Calculated properties

GGA-PBEsol run on monoclinic Sr₂Li₂HfSe₅ (C2/m) finished: hole effective mass (harmonic mean over directions) = 0.428 m_0, G_Hill = 23.76 GPa, Young's modulus (Voigt–Reuss–Hill average) = 60.24 GPa, Poisson's ratio (Hill) = 0.267, longitudinal wave speed c_L in a polycrystal = 3.736 km/s